Computed values

Mo2PtPd6 [C2/m], (100) surface plane, film 11.0 angstroms in thickness by PBEsol => work function 4.60 eV
MgHfZn [P4/nmm], (100) surface plane, film 9.6 angstroms in thickness by BEEF-vdW => E_surf 1.33 J/m^2
MoSi [P4/nmm] by r2SCAN => average DOS within approximately ±0.4 eV of the Fermi level 0.337 states/eV per atom
KCaSbI6 [P312], (11-20) surface, 3.9 Å film by r2SCAN => E_surf 0.17 J/m^2
Ga5P4Sb [I-4], (100) surface plane, film 17.6 angstroms in thickness by PBEsol => E_surf 1.04 J/m^2
PtPd3Ni4 [I4/mmm], (100) surface plane, film 9.4 angstroms in thickness by PBEsol => average DOS within approximately ±0.2 eV of the Fermi level 1.636 states/eV per atom, near-E_F spin polarization -65.13 %, maximum site-projected spin moment 0.859 μ_B
Sc3HfSn2C2 [P3m1], (11-20) surface plane, film 8.3 angstroms in thickness by HISS => work function 3.28 eV
MgLa2CoC [P4/mmm], neutral La vacancy, 30-atom cell by HSE06 => average DOS within approximately ±0.4 eV of the Fermi level 0.522 states/eV per atom
Y3ScAg2 [P4/mmm], (101) surface plane, film 13.6 angstroms in thickness by PBEsol => work function 3.44 eV
Fe2Ga2S5, Cr substituting for Fe in a sheet, 1 in 8 by HISS (remark: not the ground state) => net μ_spin per cell 16 μ_B, maximum site-projected spin moment 3.517 μ_B
CdZnSSe [Pmn21], (100) surface plane, film 8.1 angstroms in thickness by r2SCAN => electron affinity 3.83 eV
CsPS3 [Immm], neutral S vacancy (VS) (4-fold site), 40-atom simulation cell, with respect to the elemental phases by PBEsol => formation energy 0.90 eV